First-principles data

Sc₂SbSe in No. 62 / PBEsol / θ_D from elastic constants 342.6 K
Ag₂Au₇Cu in No. 6 / PET-OMat-S (machine-learned potential) / θ_D from elastic constants 135.2 K
Hf3Pd2NiGaAl2 in Amm2 / PBEsol / θ_D from elastic constants 346.4 K
Ba₂PbBr₃I₃ in No. 189 / PBEsol / θ_D from elastic constants 164.3 K
ScTe2 in Immm / r2SCAN / θ_D from elastic constants 235.8 K
Pd2AsTe in P21/c / PBEsol / θ_D from elastic constants 221.6 K
V₄O₂H₇F in No. 1 / PET-OMat-S (machine-learned potential) / θ_D from elastic constants 479.4 K
SrCaScAgTe₄ in No. 10 / PBEsol / θ_D from elastic constants 210.0 K